At the LAK on r2SCAN geometries level, an O atom (bonded to 2 In, 1 Ga and 1 Zn; 3.41 Å from the defect) at an O vacancy holding one H (charge -1; as H on metal; the missing O was bonded to 1 In, 1 Ga and 1 Zn; nearest metals Zn at 1.6 Å, Ga at 2.0 Å, In at 2.5 Å, Ga at 3.2 Å and Zn at 3.7 Å) in a-InGaZnO$_4$ at a low density of 4.75 g/cm³ (remark: such values missed their lab check; a learned potential made the glass; metals trap two of the electrons, and in HSE06 such forms are almost never as stable as charge +1) shows a ¹⁷O quadrupole coupling C_Q (eQV_zz/h) of -2.92 MHz.